First-principles data

r²SCAN gives monoclinic Sn$_5$Co$_2$Ce$_4$ [C2/m] a Co–Sn nearest-neighbor distance of 2.61 angstrom, a Ce–Co nearest-neighbor distance of 3.14 angstrom and a Ce–Sn nearest-neighbor distance of 3.23 angstrom.

r2SCAN+rVV10 gives CaLaY2Se4 [P2/m] an Y–Se nearest-neighbor distance of 2.86 angstrom, a Ca–Se nearest-neighbor distance of 2.94 angstrom and a La–Se nearest-neighbor distance of 3.00 angstrom.

r²SCAN gives tetragonal WLi$_2$SiN$_4$ [I$\bar{4}$] a Si–N nearest-neighbor distance of 1.74 angstrom, a W–N nearest-neighbor distance of 1.86 angstrom and a Li–N nearest-neighbor distance of 2.12 angstrom.

r²SCAN gives monoclinic MnTl$_2$Na$_2$O$_6$ [C2/m] a Mn–O nearest-neighbor distance of 1.91 angstrom, a Tl–O nearest-neighbor distance of 2.26 angstrom and a Na–O nearest-neighbor distance of 2.35 angstrom.

r²SCAN predicts that La5YIn6 [Immm] has an Y–In nearest-neighbor distance of 3.26 angstrom and a La–In nearest-neighbor distance of 3.35 angstrom.

r²SCAN gives tetragonal Ga$_5$RuY [P4/mmm] a Ru–Ga nearest-neighbor distance of 2.52 angstrom, a closest Ga–Ga contact distance of 2.65 angstrom and an Y–Ga nearest-neighbor distance of 3.00 angstrom.

r²SCAN gives HfCoIrIn [F-43m] a Co–In nearest-neighbor distance of 2.77 angstrom, a Hf–Co nearest-neighbor distance of 2.77 angstrom and a Hf–Ir nearest-neighbor distance of 2.77 angstrom.

r2SCAN+rVV10 predicts that tetragonal AgDyTe$_2$ [P$\bar{4}$2$_1$m] has an Ag–Te nearest-neighbor distance of 2.88 angstrom and a Dy–Te nearest-neighbor distance of 3.01 angstrom.

r2SCAN+rVV10 gives monoclinic C$_4$H$_9$CuNO$_3$ [P2$_1$/c] a N–H nearest-neighbor distance of 1.02 angstrom, a H–C nearest-neighbor distance of 1.09 angstrom, a C–O nearest-neighbor distance of 1.24 angstrom and a Cu–O nearest-neighbor distance of 1.94 angstrom.

r2SCAN+rVV10 gives trigonal La$_4$As$_2$Cl$_3$ [P$\bar{3}$m1] a La–Cl nearest-neighbor distance of 2.96 angstrom and a La–As nearest-neighbor distance of 2.99 angstrom.

r²SCAN gives rhombohedral Be$_9$NbTa$_2$ [R$\bar{3}$m] a closest Be–Be contact distance of 2.15 angstrom, a Ta–Be nearest-neighbor distance of 2.58 angstrom and a Nb–Be nearest-neighbor distance of 2.63 angstrom.

r2SCAN+rVV10 gives Tl2SrCuCl5 [Cmc21] a Cu–Cl nearest-neighbor distance of 2.27 angstrom, a Sr–Cl nearest-neighbor distance of 2.85 angstrom and a Tl–Cl nearest-neighbor distance of 3.12 angstrom.